Er on Ce's site in ceria (CeO2) [Fm-3m] was studied in r2SCAN with HSE06 band edges (remark: a further charge may be stable; this method missed its lab check), where its most positive stable charge equals 2 e and its q$_{min}$ (lowest stable charge state) equals -1 e. Within r2SCAN+rVV10 with HSE06 band edges, a silicon atom occupying a zinc lattice site in ordered Mg$_{0.5}$Zn$_{0.5}$Se [No. 115] (ordered alloy) (remark: a further charge may be stable) is found to have a most positive stable charge of 2 e and a q$_{min}$ (lowest stable charge state) of 0.00 e. An antimony atom occupying a gallium lattice site in luzonite-type Ga$_{0.75}$Al$_{0.25}$As (ordered alloy) was studied in r2SCAN with HSE06 band edges, where its most positive stable charge equals 2 e and its q$_{min}$ (lowest stable charge state) equals 0.00 e. A platinum atom occupying a germanium lattice site in cristobalite-like GeSe$_2$ [No. 122] was studied in HSE (remark: a further charge may be stable; a lower state may be missing), where its most positive stable charge equals 1 e.